DFT results

The point defect Cl_Te in triclinic Ag₂Te₂Se in P1̄ (substituted fraction x = 1/14) was studied in PBEsol, where its a-axis length equals 3.977 Å, its lattice parameter b equals 4.271 Å, its lattice constant c equals 8.815 Å, its mean distance between the dopant and its 4 nearest neighbours equals 2.791 Å and its relative change in volume per atom equals -0.628 %.
Within r2SCAN, monoclinic Ba₈ZnGa₂ in C2/m is found to have an a-axis length of 21.04 Å, a lattice parameter b of 5.842 Å, a lattice constant c of 8.099 Å, a density ρ of 4.536 g/cc, a mean distance to the closest neighbouring atom of 3.439 Å and a lattice parameter β (conventional cell) of 106.6 deg.